DFT results

Formula; Space group; System; Method; Lowest Γ-point phonon frequency excluding acoustic modes (imaginary reported as negative) [1/cm]
BaCa2Y; P4/mmm; -; GGA-PBEsol; 49.68
tetragonal InTlCuAgS₄; I4̄; on the lattice of AgCuTlInSe4; GGA-PBEsol; 43.79